1. ZrNiPr2O6 [P21/c]: r²SCAN+U average partial charge on praseodymium by Bader partitioning 2.21 e, average partial charge on nickel by Bader partitioning 1.33 e, average partial charge on zirconium by Bader partitioning 2.58 e, average partial charge on oxygen by Bader partitioning -1.39 e
2. Cu2ZrP2 [P-3m1]: r²SCAN average partial charge on zirconium by Bader partitioning 1.81 e, average partial charge on copper by Bader partitioning 0.28 e, average partial charge on phosphorus by Bader partitioning -1.18 e
3. RuYB4 [Pbam]: r²SCAN average partial charge on yttrium by Bader partitioning 1.81 e, average partial charge on ruthenium by Bader partitioning 0.03 e, average partial charge on boron by Bader partitioning -0.46 e
4. OsYB4 [Pbam]: r²SCAN average partial charge on yttrium by Bader partitioning 1.81 e, average partial charge on osmium by Bader partitioning -0.09 e, average partial charge on boron by Bader partitioning -0.43 e